Simulation summary

Task: estimate the DFT-PBE result for orthorhombic Co5 Rh2 Ru2 Ta3 (space group Pmm2) ((001) biaxial strain, ε∥ = +3%, ε⊥ = 0).
Answer: DOS within ~0.4 eV of EF 1.131 states/eV per atom and average in-plane stress (tensile positive) 14.15 GPa

Task: estimate the DFT (LDA) result for trigonal Sn1 Te4 V1 (space group P3m1) (magnetic ordering: ferromagnetic).
Answer: DOS within ~0.4 eV of EF 0.776 states/eV per atom, spin polarization near the Fermi level 46.29 % and largest on-site spin moment 1.622 μ_B

Task: estimate the DFT (r2SCAN) result for linnaeite (Co3S4) (-1.5% equibiaxial strain in (110)).
Answer: DOS within ~0.4 eV of EF 0.634 states/eV per atom

Task: estimate the DFT-PBE result for monoclinic Si4 Ti3 Zr1 (space group Cc) (-0.75% equibiaxial strain in (001)).
Answer: DOS within ~0.4 eV of EF 0.400 states/eV per atom, strain energy 1.767 meV per atom and average in-plane stress (tensile positive) -2.416 GPa

Task: estimate the DFT-PBE result for CrTiNbN3 (space group P3m1) (-3% biaxial strain in the (0001) plane, other dimensions held) (remark: doubtful).
Answer: DOS within ~0.4 eV of EF 0.431 states/eV per atom, largest on-site spin moment 2.246 μ_B and strain energy 38.68 meV per atom

Task: estimate the DFT-PBE result for TiNbO4 (space group Pca21) (-3.6% biaxial strain in the (100) plane, other dimensions held) (remark: doubtful).
Answer: DOS within ~0.4 eV of EF 0.474 states/eV per atom and spin polarization near the Fermi level 14.18 %

Q: What does DFT (LDA) give for tetragonal O2 V1 (space group I4/mmm)?
A: The DOS within ~0.4 eV of EF is 0.637 states/eV per atom, the spin polarization near the Fermi level is 20.17 % and the largest on-site spin moment is 0.707 μ_B.

Q: What does DFT (LDA) give for trigonal Co6 Ir1 (space group P-3m1)?
A: The DOS within ~0.4 eV of EF is 1.206 states/eV per atom, the spin polarization near the Fermi level is -15.03 % and the largest on-site spin moment is 1.546 μ_B.

Q: What does DFT-PBEsol give for orthorhombic B1 Co2 Pd1 (space group Pnma) (lattice fixed to that of FeCo2B)?
A: The DOS within ~0.4 eV of EF is 0.955 states/eV per atom, the spin polarization near the Fermi level is -49.30 % and the largest on-site spin moment is 1.019 μ_B.

Task: estimate the DFT-PBE result for orthorhombic Ge3 Pb1 Si2 (space group C222) ((010) biaxial strain, ε∥ = +3%, ε⊥ = 0).
Answer: DOS within ~0.4 eV of EF 0.108 states/eV per atom, strain energy 16.39 meV per atom and average in-plane stress (tensile positive) 3.325 GPa

Task: estimate the WC result for orthorhombic Cd1 Mg1 Ni1 O3 (space group Cmc21) (lattice fixed to that of MgCdZnO3).
Answer: DOS within ~0.4 eV of EF 0.329 states/eV per atom, spin polarization near the Fermi level -91.50 % and largest on-site spin moment 1.556 μ_B

Task: estimate the WC result for kagome FeGe (spins antiparallel between neighbouring (0001) planes).
Answer: DOS within ~0.4 eV of EF 0.769 states/eV per atom and largest on-site spin moment 1.378 μ_B
Experimentally, FeGe (hexagonal, P6/mmm) has an ordered moment of 1.7 μB (for Fe, neutron diffraction).

Task: estimate the PBE+SOC result for hexagonal Al3 Ga3 La2 Pd4 (space group P6/mmm).
Answer: DOS within ~0.4 eV of EF 0.438 states/eV per atom

Q: What does DFT-PBE give for ScNb3Al12 (space group P4mm) (on the lattice of ScHf3Al12)?
A: The DOS within ~0.4 eV of EF is 0.370 states/eV per atom.

Task: estimate the DFT (LDA) result for trigonal Ag1 Cu2 Sb1 (space group P3m1) (+0.75% axial strain in the [11-20] direction).
Answer: DOS within ~0.4 eV of EF 0.359 states/eV per atom

Task: estimate the rSCAN result for monoclinic O4 Ru1 Ti1 (space group P21/c) (external pressure of 5 GPa).
Answer: DOS within ~0.4 eV of EF 0.631 states/eV per atom and largest on-site spin moment 0.014 μ_B

Task: estimate the DFT-PBEsol result for rhombohedral Co1 Ni1 Ru2 Si8 (space group R3m) (external pressure of 12 GPa).
Answer: DOS within ~0.4 eV of EF 0.324 states/eV per atom

Task: estimate the vdW-DF-cx result for Pt2Ge (space group Pnma) (on the lattice of Ni2Ge).
Answer: DOS within ~0.4 eV of EF 0.310 states/eV per atom

Q: What does WC give for monoclinic C5 Cr6 (space group C2/m)?
A: The DOS within ~0.4 eV of EF is 1.008 states/eV per atom.

Q: What does DFT-PBE give for orthorhombic Hf2 Ni3 Si4 (space group Cmce) (+3% equibiaxial strain in (001))?
A: The DOS within ~0.4 eV of EF is 0.433 states/eV per atom, the strain energy is 22.32 meV per atom and the average in-plane stress (tensile positive) is 8.342 GPa.

Q: What does TPSS give for monoclinic Hf1 S8 V2 Zr1 (space group P2/m)?
A: The DOS within ~0.4 eV of EF is 0.463 states/eV per atom, the spin polarization near the Fermi level is 74.77 % and the largest on-site spin moment is 1.095 μ_B.

Task: estimate the LAK result for trigonal Nb1 S4 Se4 Sn2 Zr1 (space group P3m1).
Answer: DOS within ~0.4 eV of EF 0.236 states/eV per atom

Task: estimate the DFT-PBE result for orthorhombic Si8 Ti7 Zr1 (space group Pmmm).
Answer: DOS within ~0.4 eV of EF 0.565 states/eV per atom

Q: What does PBE+rVV10L give for orthorhombic Hf1 N2 Zr1 (space group Fdd2)?
A: The DOS within ~0.4 eV of EF is 0.253 states/eV per atom.

Task: estimate the DFT-PBE result for Fe6Co6PtNi (space group P4mm) (+3% uniaxial strain along [100], other dimensions held).
Answer: DOS within ~0.4 eV of EF 0.851 states/eV per atom, spin polarization near the Fermi level -60.52 %, largest on-site spin moment 2.847 μ_B, strain energy 7.789 meV per atom and uniaxial normal stress (compression negative) 6.636 GPa

Q: What does DFT-PBEsol give for monoclinic Au1 Co2 Li3 O6 (space group C2/m) (lattice fixed to that of Li3Co2CuO6)?
A: The DOS within ~0.4 eV of EF is 0.386 states/eV per atom, the spin polarization near the Fermi level is -21.76 % and the largest on-site spin moment is 0.504 μ_B.

Q: What does DFT-PBEsol give for monoclinic Ge1 Si3 W2 (space group P2/m) ([001]–[010] shear strain: +1.12%)?
A: The DOS within ~0.4 eV of EF is 0.163 states/eV per atom, the strain energy is 0.860 meV per atom and the σ_shear is 1.794 GPa.

Q: What does DFT (LDA) give for monoclinic Co2 Si2 Ti1 V1 (space group P21/m) (-1% equibiaxial strain in (001)) (remark: doubtful: the average over energy may be far from the value at the Fermi level itself, and can even change the other way)?
A: The DOS within ~0.4 eV of EF is 0.746 states/eV per atom.

Task: estimate the rev-vdW-DF2 result for monoclinic Mo1 Te4 W1 (space group Pm).
Answer: DOS within ~0.4 eV of EF 0.316 states/eV per atom

Q: What does DFT (r2SCAN) give for orthorhombic B2 C1 V3 (space group Amm2)?
A: The DOS within ~0.4 eV of EF is 0.548 states/eV per atom.

Task: estimate the GFN1-xTB (tight binding) result for orthorhombic Mo3 S8 Ta1 (space group Imm2) (+0.5% axial strain in the [001] direction).
Answer: DOS within ~0.4 eV of EF 0.296 states/eV per atom, strain energy 0.191 meV per atom and uniaxial normal stress (compression negative) 0.710 GPa

Q: What does rSCAN give for monoclinic C5 Hf2 Mo2 Nb2 (space group Cm)?
A: The DOS within ~0.4 eV of EF is 0.337 states/eV per atom.